First-principles data

Task: estimate the DFT-r2SCAN result for trigonal ZrGe5O3 [P31m].
Answer: ΔEf -0.6 eV atom⁻¹

Q: What does r2SCAN+D3(BJ) give for LiAlSe2O8 [C2/m] (remark: doubtful: it includes the strain energy of another functional's geometry)?
A: The ΔEf is -1.5 eV atom⁻¹.